* WMoTe4 (Pmma): DFT (LDA) (remark: doubtful) electron band mass 0.48 m_e
* monoclinic Hf2 S4 Se2 Zr1 (C2/m, no. 12), 2D sheet, 2 monolayers: PBE+D3(BJ) (remark: doubtful) electron band mass 0.43 m_e
* rhombohedral Al1 Ga1 O6 Sc2 (R3, no. 146): LAK (remark: doubtful) electron band mass 2.80 m_e
* monoclinic Hf1 S1 Se1 (C2/m, no. 12), 2D sheet, 1 monolayer: PBE+D3(BJ) (remark: doubtful: the k-points may have missed a band edge, or a crossing of bands) electron band mass 0.37 m_e